At the r²SCAN with a full core hole level, an O atom (neighbours Ga at 1.89 Å (which has 5 O), In at 2.17 Å (6 O), In at 2.24 Å (6 O), In at 2.36 Å (6 O)) in a-InGaZnO4 obtained at a quenching rate of 3 K ps⁻¹ (pristine, quenched model 4, 1 eV broadening, energies calibrated against the measured ZnO peak) (remark: not checked against measurements; a learned potential made the glass) shows a peak cross-section of the O K-edge absorption (1st of 2 peaks) of 1.00 Mb and a peak cross-section of the O K-edge absorption (2nd of 2 peaks) of 0.96 Mb.